Calculated properties

Crystal  Space group  Method  Shear modulus [GPa]  Young's modulus [GPa]
cubic Ag₃Sc₂V₃O₁₂  Ia3̄d, no. 230  DFT (r2SCAN)  30  81
Cs3YBiSb  Pmmm  DFT (r2SCAN)  4  10
MgAl2SiAs4  I-4  r2SCAN+rVV10  38  97
orthorhombic LaGaN₂  Pbca, no. 61  DFT (r2SCAN)  27  73
monoclinic RbCo₅S₈  C2/m, no. 12  DFT (r2SCAN)  47  118
tetragonal NbBi  P4/nmm, no. 129  DFT (r2SCAN)  29  72
InCrTe2  P-3m1  DFT (r2SCAN)  19  50
Mg4Te3Br2  I-4m2  r2SCAN+rVV10  10  27
monoclinic NbV₅O₁₅  Cm, no. 8  DFT (r2SCAN)  33  82
orthorhombic YB  Cmcm, no. 63  r2SCAN+rVV10  52  125
monoclinic Bi₂FeCrO₆  P2₁, no. 4  r2SCAN+U  72  179
Na4Tl4Al6Si6O24BrF  R3  DFT (r2SCAN)  29  74
monoclinic Ge₃TeSe₂  C2/m, no. 12  r2SCAN+rVV10  19  47
monoclinic Co₂Al₉  P2₁/c, no. 14  DFT (r2SCAN)  83  200
orthorhombic AlGe₂  Pmma, no. 51  DFT (r2SCAN)  43  107
Mg30NiCrO32  P4/mmm  r2SCAN+U  111  273